Computed values

DFT (r2SCAN) predicts that Zr3Co8Cu (space group R3m) has a magnetic moment of 0.8 μB/atom. Boltzmann transport with scattering in proportion to the density of states (r2SCAN's bands fitted to HSE06's, with spin-orbit coupling) predicts that Mg2Ge2As3P (space group C2) (temperature: 600, bands: hse06, doping: 19) has a Seebeck coefficient with 10¹⁹ electrons per cm³ at 600 K, with scattering in proportion to the density of states of -162 μV/K and a Seebeck coefficient with 10¹⁹ holes per cm³ at 600 K, with scattering in proportion to the density of states of 217 μV/K. r2SCAN+rVV10 gives MgInBr3 (space group P63/mmc) a magnetic moment of 0.0 μB/atom. r2SCAN, from the optical spectrum predicts that La2CuBi4 (space group P-4m2) has a plasma energy of the free electrons of 4.83 eV. Boltzmann equation in r2SCAN, with S's mass set to 16 predicts that PbFCl-type ZrOS (temperature: 300, grain: 20, mass of: S, mass: 16.0) has a mean lattice thermal conductivity at 300 K by the Boltzmann equation in r2SCAN, with one element's mass changed of 17.89 W/(m K), a lattice thermal conductivity in its best direction at 300 K by the Boltzmann equation in r2SCAN, with one element's mass changed of 20.43 W/(m K), a lattice thermal conductivity in its worst direction at 300 K by the Boltzmann equation in r2SCAN, with one element's mass changed of 12.82 W/(m K), a ratio of the best direction's lattice thermal conductivity to the worst's at 300 K by the Boltzmann equation in r2SCAN, with one element's mass changed of 1.59, a mean lattice thermal conductivity with one isotope of each element at 300 K by the Boltzmann equation in r2SCAN, with one element's mass changed of 18.25 W/(m K) and a mean width of the phonons, as a share of their frequency, at 300 K by the Boltzmann equation in r2SCAN, with one element's mass changed of 1.07 %. the Boltzmann equation for a metal (on r2SCAN's electron-phonon coupling, with PBEsol's spin-orbit correction) predicts that ScHf3N4 (space group Cmmm) (spin-orbit: if heavy) has a phonon-limited resistivity at 300 K of 15.24 μΩ cm, a phonon-limited resistivity at 300 K along the best direction in r2SCAN, with any correction for spin-orbit coupling of 14.34 μΩ cm, a ratio of the highest to the lowest resistivity by direction in r2SCAN, with any correction for spin-orbit coupling of 1.10, a mean free path of electrons at 300 K of 6.0 nm, a Drude lifetime of the electrons at 300 K in r2SCAN, with any correction for spin-orbit coupling of 5.8 fs and a resistivity at 300 K of a square wire 8 nm wide in r2SCAN, with any correction for spin-orbit coupling of 23.5 μΩ cm. DFT (r2SCAN) gives Lu$_{6}$Zn$_{23}$ (space group #225) a formation energy of -0.3 eV/atom. DFT (r2SCAN) gives MnScGaS$_{4}$ (space group #62) a volume of 21 Å³/atom.